First-principles data

## CePtSi (space group #109)
PBE results
ΔHf: -1.10 eV/atom

## TmNi2Sn (space group #62)
r2SCAN results
ΔHf: -0.46 eV/atom